Calculated properties

4H-SiC in P63mc, Ag on C's site, 4H polytype, hexagonal (h) C site, charge +3, no free-carrier scattering, 1e20 defects/cm³, averaged over directions; r2SCAN + T-matrix and Boltzmann transport (remark: this method missed its lab check on dopants that give free carriers; the defect's scattering is probably a little low); phonon thermal conductivity degradation (T = 300 K) 65 %; increase in thermal resistivity at 300 K 4.4 m K/kW